First-principles data

GeSiO3 [Pm-3m]; DFT-r2SCAN; incompressibility 246 GPa